First-principles data

We ran r2SCAN+rVV10 on initially clean Cu(111) after adsorption of 4.6 Br atoms per nm² (0.66 nm² cell) (remark: from a provisional projection) and found that its mean Br-Cu ICOHP (added Br bonded to 3 Cu, in an hcp hollow) is -1.16 eV and its mean Br-Cu bond order ICOBI (added Br bonded to 3 Cu, in an hcp hollow) is 0.17.